{"compound": "diamond cubic Si", "space_group": "Fd-3m, no. 227", "system": "C_i defect, charge +1, 1 unpaired electron, no free-carrier scattering, 1e20 defects/cm³", "method": "r2SCAN + T-matrix and Boltzmann transport", "remark": "this method missed its lab check on dopants that give free carriers; leaves out scattering by the defect's spin or reorientation", "κL (300 K, massless defect, IFC perturbation only) [W/(m·K)]": 80.4}